DFT results

[PBE] NiCoFe2 (Cm, #8): formation energy per atom = 0.01 eV per atom
[HSE06@PBE] ordered CdS0.5Se0.5 (Pmn2_1, #31), (100) surface, 8.3 Å film: theoretical E_g = 2.63 eV
[HSE06] wurtzite InN (P6_3mc, #186), (11-20) surface, 7.1 Å film: theoretical minimum vertical band gap = 1.425 eV [observed: bulk InN (P63mc): band gap 0.7 eV (approximate)]
[RPBE] B20 NiSi, (110) surface, 9.5 Å film (remark: doubtful: it includes the strain energy of another functional's geometry): surface energy = 0.87 J m⁻²